| Formula | Symmetry | Case | Functional | Remark | Result |
|---|---|---|---|---|---|
| amorphous indium-gallium oxide (1:2 In:Ga) | - | Ga atom (bonded to 4 O; 3.51 Å from the defect) at interstitial H (charge +1; as a hydroxyl; nearest metals Ga at 2.3 Å, In at 2.7 Å, Ga at 3.1 Å, In at 3.3 Å and Ga at 3.3 Å) | r2SCAN | not checked against measurements; a learned potential made the glass; without the cell's charged background, about 0.2 eV higher per unit of positive charge; with the core hole its sign may differ | initial-state Ga 1s binding-energy shift (relative to its element's mean in the defect-free film) -0.14 eV; initial-state Ga 1s binding-energy shift (relative to the same atom without the defect) 0.12 eV |
| amorphous gallium-zinc oxide (5:1 Ga:Zn) | - | O atom (bonded to 3 Ga; 3.61 Å from the defect) at interstitial H (charge +1; as a hydroxyl; nearest metals Ga at 2.4 Å, Ga at 2.5 Å, Ga at 2.9 Å, Ga at 3.1 Å and Zn at 3.3 Å) | HSE06 on r2SCAN geometries | such values missed their lab check; a learned potential made the glass | quadrupole coupling C_Q of ¹⁷O 5.58 MHz |
| tetragonal Al3Ru2 | I4/mmm, tetragonal | potassium diffusion by exchange with a vacancy, on Al's site, paired with a vacancy of Al | optB86b-vdW on r2SCAN geometries | not checked against measurements; an upper bound; activation energies built on it missed their lab check | migration barrier (within the (001) plane) 1.88 eV; upper bound on the migration barrier (in all three dimensions) 3.78 eV |
| tetragonal TaP | I41md, tetragonal | freestanding 0.57-nm-thick (001)-oriented thin film, 4 atomic layers, unlike faces with the top one Ta-terminated, with 9 O atoms/nm² adsorbed in an ordered layer on the top face, 300 K, current along the less conductive in-plane <100> axis | RPBE on rescaled r2SCAN geometries | not checked against measurements | ballistic conductance per width (Fermi level shifted by -0.2 eV) 2.91 G₀/nm; ballistic conductance per width (Fermi level shifted by -0.1 eV) 2.84 G₀/nm; ballistic conductance per width (Fermi level shifted by +0.1 eV) 3.03 G₀/nm; ballistic conductance per width (Fermi level shifted by +0.2 eV) 3.16 G₀/nm |
| amorphous mixed oxide of indium, gallium and zinc in the atomic proportions 2:3:1 | - | O atom (bonded to 3 In and 1 Zn; 2.96 Å from the defect) at interstitial H (charge +1; as a hydroxyl; nearest metals Ga at 2.4 Å, Ga at 2.6 Å, In at 2.7 Å, Ga at 2.8 Å and Ga at 3.0 Å) | HSE06 on r2SCAN geometries | such values missed their lab check; a learned potential made the glass; the sign means little, as η is near 1 | quadrupole coupling C_Q of ¹⁷O 2.53 MHz |
| wurtzite AlN co-doped with Ca (25% of cation sites) and Ge (25% of cation sites) | - | stress-free, one quasi-random Al24Ca12Ge12N48 cell, uniform polarization reversal through the layered hexagonal structure | HSE06 on r2SCAN+rVV10 geometries | - | calculated band gap (at the transition state) 2.02 eV |
| hydroxylated wurtzite ZnO(0001), with 5.6 bridging OH per nm² | - | surface O atom (bonded to H and Zn, and to Sn of the adsorbate; donating an H bond to O; 0.6 Å above the adsorbate-free surface's top heavy atom) beside the adsorbed product of the step O-H* + SnMe(NMe2)3 → O-SnMe(NMe2)2* + HNMe2, coverage 0.92 per nm² | HSE06 ΔSCF on r2SCAN+rVV10 geometries | its lab check passed, but had no case like this; the slab has an unscreened polarization field; the slab's own field lowers the top's lines by roughly 0.2 eV against the substrate's; the product may have lower forms | core-level O 1s binding energy (from the vacuum level of the adsorbate-free surface, calibrated to one measured line) 534.38 eV; core-level O 1s binding-energy shift (relative to the substrate's own line) 1.27 eV |
| amorphous indium-gallium oxide (1:1 In:Ga) | - | Ga atom (with a share of the trapped electrons; neighbours O at 1.89, 1.89, 2.02 and 2.16 Å; nearest metal In at 2.72 Å; 1.71 Å from the defect) at an O vacancy holding one H (charge -1; as H on metal; the missing O was bonded to 1 In and 3 Ga; nearest metals In at 1.5 Å, Ga at 1.7 Å, Ga at 2.1 Å, Ga at 2.7 Å and Ga at 3.0 Å) | r2SCAN | a learned potential made the glass; metals trap two of the electrons, and in HSE06 such forms are almost never as stable as charge +1; includes a lasting rearrangement of the glass | gain of s electrons in the atom's sphere (relative to the same atom without the defect) 0.07 |
| N3≡Ga• dangling bond near the SiO2/Al0.25Ga0.75N polar-face interfaces | - | 0.6 Å into the Al0.25Ga0.75N from interface 1, the metal face, (0001), of Al0.25Ga0.75N against SiO2, total charge 0, reaction: among the atoms of Ga• + NH3, a step that breaks N-H and forms Ga-H | HISS + transition-state theory with a kT/h prefactor | one path at one site in one model; a more direct path may be much lower; not checked against measurements | log10 of the zero-point-corrected forward rate per second (at 125 °C) -3.3; log10 of the zero-point-corrected forward rate per second (at 400 °C) 3.6 |
| hydroxylated α-Al2O3(0001) with a bridging OH density of 15.3 nm⁻² | - | band of the Al-O stretch of OH bonded to two Al and Hf (one mode per cell) at the reacting site after the step O-H* + HfI4 → O-HfI3* + HI, 1.4 nm² cell | r2SCAN+rVV10 | such values missed their lab check in r2SCAN+rVV10; the product may have lower forms; less sure, as it couples to atoms that were held | harmonic wavenumber 632 cm-1; harmonic wavenumber with D in place of H 595 cm-1 |
| RuF4* → RuF3* + F* on Al/Ru-terminated RuAl(110) | - | - | r2SCAN+rVV10//rev-vdW-DF2 | the same calculation in rev-vdW-DF2 missed its lab check; the energy of spin polarization is rev-vdW-DF2's; the slab's lower magnetic state isn't used | activation barrier from the adsorbed reactant 0.41 eV |
| aqueous conversion of [Co(C6H8N3O2)(H2O)3]⁺ (octahedral, quartet, ligand bound by 1 amine N, 1 carboxyl O and 1 ring N, protonated at ring N) to [Co(C6H8N3O2)(H2O)2]⁺ (square pyramidal, quartet, ligand bound by 1 amine N, 1 carboxyl O and 1 ring N, protonated at ring N) | - | balanced by liquid water; ligand, in any protonation state: L-histidinate | LC-ωPBE-D3(BJ)/SMD//B3LYP-D4 with no outer waters | not checked against measurements | standard Gibbs energy change at 25 °C 8.0 kJ/mol |